| Formula | Symmetry | System | Functional | Remark | Result |
|---|---|---|---|---|---|
| W(110) (clean surface) | - | reaction Hf(NMe2)4 → C8H23HfN4* + H* (by C-H scission; Hf(NMe2)4 = tetrakis(dimethylamido)hafnium) at a full inhibitor layer of chlorotrimethylsilane (bound by SiMe3Cl → SiC3H9* + Cl*; 2.0 per nm²), less one molecule per cell,, 1.48 nm² cell | r2SCAN+rVV10 | not checked against measurements; an unconfirmed saddle; the inhibitors move aside, over an unknown barrier | ΔETS (vs. separated reactants) -2.01 eV; activation energy from the adsorbed state 0.41 eV; TS energy on the inhibited surface relative to that on the uninhibited surface, each at its best site 1.61 eV |
| Ru | - | Ti–vacancy pair, in the lowest form on its migration path | RPBE | a rival form or path lies close; the same calculation in PBEsol missed its lab check | relaxation volume -2.0 Å3 |
| β-Si3N4(0001) with 6.0 NH2 and 6.0 NH per nm² | - | band of the rock of CH2 bonded to C and Si (mixed with the bend of NH bonded to two Si; rock of CH2 bonded to two C; the lower in wavenumber of 2 such; one mode per cell) at the reacting site after the step N-H* + Si(nPr)Cl3 → N-Si(nPr)Cl2* + HCl, 1.5 nm² cell | r2SCAN+rVV10 | not checked against measurements; the product may have lower forms; less sure, as it couples to atoms that were held | infrared band strength per cell for out-of-plane polarisation 9.2 km/mol |
| a free-standing (001) film of 6 cation layers cut from polar orthorhombic (Pca21) ZrO2 | - | polar axis c, with 2 NH3 taken up on each face per 27 Å² cell, faces named by its polarization as cut | r2SCAN+rVV10 | not checked against measurements; the film left that phase as it relaxed, and what it became depends on the search | excess stress per surface in the direction of the 5.06 Å cell edge (positive values tensile) -9.59 N/m; excess stress per surface transverse to the 5.06 Å cell edge (positive values tensile) -6.18 N/m; absolute excess shear stress per surface along the 5.06 Å lattice vector 0.36 N/m |
| self-trapped holes (a peroxide at charge +2) in amorphous Ga-Zn oxide (Ga:Zn = 5:1) | - | on atoms within a few Å of an O site at the top of the valence band, originally bonded to Ga at 1.81 Å, Zn at 1.88 Å, Zn at 1.96 Å | HSE06 hybrid DFT | a learned potential made the glass; not checked against measurements, and a related check on crystals missed; one site in one model | (2+/0) thermodynamic transition level below the conduction band edge 2.75 eV; (2+/0) thermodynamic transition level above the valence band edge 0.63 eV |
| the gas-phase dissociative ionization e⁻ + ZrEtCl3 → ZrEtCl2⁺ + Cl + 2 e⁻ | - | - | B2GP-PLYP-D3(BJ)//ωB97X-D3(BJ) | not checked against measurements | thermodynamic threshold (T = 0 K) 11.88 eV |
| a parallel bilayer of H-WTe2 on H-MoTe2 in AbA BcB stacking | - | sites lettered from the bottom, anions in capitals, strained to a common lattice | HSE06 on r2SCAN+rVV10 geometries | not checked against measurements | calculated band-gap energy 1.28 eV |
| gas-phase dissociative ionization e⁻ + Ta(NtBu)H → Ta(NtBu)⁺ + H + 2 e⁻ | - | - | r2SCAN-D4//ωB97X-D3(BJ) | not checked against measurements; a ground state's spin is unsure; lacks the spin-orbit correction | thermodynamic threshold (T = 0 K) 9.46 eV |
| Si3Ge (P-4m2) with In on 1.04% of the Si sites (3.8×10²⁰ cm⁻³) | - | ordered alloy, periodic array of neutral dopants, site beside 2 Si and 2 Ge, at the undoped r2SCAN lattice, site symmetry mm2, no spin-orbit coupling | r2SCAN meta-GGA | not checked against measurements; another form is close in energy, and other methods may prefer it | number of valence-band holes per acceptor 1 |
| monoclinic (P21/c) Hf0.5Zr0.5O2 with La on 6.25% of the cation sites, Sc on 6.25% of the cation sites and compensating vacancies on 3.12% of the O sites | - | stress-free, one quasi-random Hf14Zr14La2Sc2O62 cell | r2SCAN+rVV10 | - | Bader charge of La (average) 2.15 e; Bader charge of Hf (average) 2.71 e; Bader charge of Zr (average) 2.68 e; Bader charge of Sc (average) 2.11 e; Bader charge of O (average) -1.35 e |
| unpassivated Cu₂O(111) surface | - | reaction HfCl4 → HfCl3* + Cl* (dissociative adsorption), 1.24 nm² cell | transition-state theory on HSE06-D3(BJ)//r2SCAN+rVV10 | r2SCAN+rVV10 missed its lab check on barriers; the reference surface relaxed to a lower form | lg(k/s⁻¹), adsorbed state → TS, at 100 °C 7.2; lg(k/s⁻¹), adsorbed state → TS, at 200 °C 8.5; lg(k/s⁻¹), adsorbed state → TS, at 300 °C 9.4; lg(k/s⁻¹), adsorbed state → TS, at 400 °C 10.0 |
| Mo at the Σ11 (113)[1-10] symmetric tilt grain boundary of fcc Cu | - | one solute atom per 0.85 nm² | r2SCAN meta-GGA | only its sign was checked against measurements | free-surface minus interface segregation energy per solute atom (Rice-Wang, negative = embrittling), with the solute at its as-cleaved surface site 0.59 eV; W_sep(segregated) − W_sep(clean), as-cleaved solute position 0.11 J/m^2 |
| a-Al₂O₃ with a surface OH coverage of 7.2 per nm² | - | reaction MoCl5 → MoCl4* + Cl* at a full inhibitor layer of trichloro(propyl)silane (bound by Si(nPr)Cl3 + H* → SiC3H7Cl2* + HCl; 2.7 per nm²), less one molecule per cell,, 1.11 nm² cell, gas at 10 Pa | transition-state theory on HSE06-D3(BJ)//r2SCAN+rVV10 | not checked against measurements; one patch of a glass that a learned potential made; the slab has a lower form; with estimated vibrations | log10(k/s⁻¹) from the adsorbed state at 400 °C 1.7 |
| gas-phase ion-pair formation e⁻ + BCl(NMe3) → B(NMe3)⁺ + Cl⁻ + e⁻ | - | - | CCSD(T)//ωB97X-D3(BJ) | not checked against measurements | thermodynamic threshold (T = 0 K) 6.43 eV |
| gas-phase dissociative electron attachment e⁻ + SnMe3(Me-amd) → SnMe3⁻ + Me-amd | - | Me-amd: N,N'-dimethylacetamidinato | B2GP-PLYP-D3(BJ)//ωB97X-D3(BJ) | not checked against measurements | thermodynamic threshold (T = 0 K) 1.72 eV |
| freestanding (110)-oriented tetragonal HfO₂ (P42/nmc) thin film with a thickness of 6 cation layers | - | indexed on a 3.6 × 3.6 × 5.2 Å cell, at +1.5% biaxial strain, bare, held to its symmetry | r2SCAN+rVV10 | this method missed its lab check; keeps its phase only while its symmetry is held | surface relaxation of the metal-layer spacing d_1,2 compared with the bulk crystal (first layer outermost, mean of both surfaces) 2.2 %; surface relaxation of the metal-layer spacing d_2,3 compared with the bulk crystal (first layer outermost, mean of both surfaces) 1.1 %; surface relaxation of the metal-layer spacing d_3,4 compared with the bulk crystal (first layer outermost, mean of both surfaces) 0.6 % |
| reaction CH₃CCHC(CH₂)O* + O* → CH₂CCHC(CH₂)O* + OH* on the Mo(110) surface | - | - | rev-vdW-DF2 | - | C–H distance in the transition state, breaking bond 1.50 angstrom; d(H–O) at the transition state for the incipient bond 1.17 angstrom; absolute value of the transition-state imaginary frequency, frozen slab 1123 cm⁻¹; q_ads(TS), net Bader charge -2.59 e; change in forward activation energy on including zero-point energy -0.13 eV |
| gaseous (CF3CO)2O | - | name: trifluoroacetic anhydride | ωB97M-V//ωB97X-D3(BJ) | - | energy change on structural relaxation of the cation after vertical ionization -0.75 eV; energy change on structural relaxation of the anion after vertical electron attachment -0.68 eV |
| amorphous In-Ga-Zn-O (In:Ga:Zn = 1:3:2) | - | O atom (bonded to 3 Ga and 1 Zn at 1.88 to 2.22 Å), defect-free, quenched sample 2 | LAK on r2SCAN geometries | such values missed their lab check; a learned potential made the glass | electric quadrupole coupling constant C_Q of the O-17 nucleus -2.87 MHz |
| isolated system of one neutral aluminum atom and one neutral niobium atom | - | lowest electronic state found, relative to the separate atoms | scalar-relativistic Hartree-Fock | not checked against measurements | interaction energy at a separation of 1.8 Å 4.795 eV; interaction energy at a separation of 2 Å 1.755 eV; interaction energy at a separation of 2.2 Å 0.208 eV; interaction energy at a separation of 2.4 Å -0.452 eV |
| S at the coherent interface of Cu(111) with two sheets of h-BN | - | one solute atom per 0.66 nm², matched at 1:1 surface cells, rotated by 0°, BN strained by 0.7% and 0.7% | RPBE+D4 | not checked against measurements; an idealized interface, with no sites tried inside the BN | lowest segregation energy, referenced to a substitutional site in bulk Cu (negative values favour segregation) -1.46 eV |
| tetragonal Pb₂Pd | I4/mcm, tetragonal | r2SCAN structure | DFT (PBEsol) | - | product of bulk resistivity and electron mean free path for current along a, with constant mean free path 11.7 ×10⁻¹⁶ Ω m²; ρ₀λ product along c (constant mean free path approximation) 13.6 ×10⁻¹⁶ Ω m²; ρλ product (constant mean free path, from the direction-averaged conductivity) 12.2 ×10⁻¹⁶ Ω m² |
| one silver atom on an unsupported 1T-phase HfSe₂ monolayer with one selenium vacancy on the upper side | - | - | HSE06+rVV10 on r2SCAN+rVV10 geometries | not checked against measurements | ΔE‡ for downward passage through the sheet, relative to the landing site on the upper face 2.49 eV; ΔE‡ for upward passage through the sheet, relative to the landing site on the lower face 0.49 eV |
| the Al vacancy on Al-terminated C15 Al2Sc(111) | - | ideal cut, lowest-energy termination | RPBE | the same calculation in r2SCAN missed its lab check on pure metals' adatoms | migration barrier 0.53 eV; ΔEf + ΔEm for diffusive transport, stoichiometric crystal at 300 °C 1.42 eV |